Computed values

Crystal, Space group, System, Functional, A_iso(¹³C) [MHz], Anisotropic ¹³C HFC A_aniso (A∥ = A_iso + 2A_aniso) [MHz], Local spin population from Voronoi analysis [electrons]
monoclinic ZrO₂, #14, "complex formed by C substituting for O and C substituting for O (CO–CO), charge +1, spin 1/2, on the O site with 3 Zr at a mean 2.09 Å and the O site with 3 Zr at a mean 2.09 Å, about C1 symmetry, nucleus: C with 1 C at 1.29 Å and 3 Zr at 2.24 to 2.69 Å, part of the defect, 1.29 Å from the atom with the most spin", PBEsol on HSE06 geometries, 10.3, 18.9, 0.217